Within r2SCAN-D4/SMD//B3LYP-D4, the aqueous cleavage of the Sn-O bond of SnF₃-OSi(OH)₃ (a cluster model of a silicate of Sn) by acid hydrolysis with H₃O⁺ (hydrolysis reaction, 3 additional explicit waters, etchant concentration 1 mol/L) (remark: this method missed its lab check; the change with temperature is unreliable; the metal has fewer neighbors than in many solids, so may react far more easily than its film; the metal may hold too few waters; ωB97M-V's barriers on metals are below measured ones; forms with a further bridge, which can be much lower, were left out) is found to have a log10 of the Eyring rate constant per bond (s⁻¹) at 80 °C and 1 M etchant of 5.4 and a log10 of the Eyring rate constant per bond (s⁻¹) at 160 °C and 1 M etchant of 6.9.